Calculated properties

crystal & system & theory & remark & transition-state energy relative to the gas-phase molecule and pristine glass [eV] & E$_{TS}$ − E(lowest state of the molecule beside the bond) [eV] \\
\hline
hydrogenated a-SiC containing 42 atom % H (Si$_{40}$C$_{44}$H$_{60}$ supercell) & reaction Si-CH3 + H2S → Si-SH + CH4 of one molecule with one Si-CH3 bond, at one 1.89 Å bond picked as typical, with the attacked Si bonded to 4 C, and the leaving C to 3 H and 1 Si at angles of 111°, 111° and 112° to the bond & PBE0-D3(BJ) on r2SCAN+rVV10 geometries & barely checked against measurements; the glass is a bond-switching model; probably about 0.2 eV too low, to judge by coupled cluster on molecules & 2.30 & 1.68 \\
fluorinated silicate glass (SiOF) containing 7 at.% F (Si$_{36}$F$_8$O$_{68}$ cell) & reaction Si-F + H2S → Si-SH + HF of one molecule with one Si-F bond, at one 1.58 Å bond picked as typical, with the attacked Si bonded to F at 1.58, O at 1.60, O at 1.60 and O at 1.62 Å, and the leaving F to 1 Si & r2SCAN+rVV10 & barely checked against measurements; the glass is a bond-switching model; probably about 0.2 eV too low, to judge by coupled cluster on molecules & 1.71 & 2.20 \\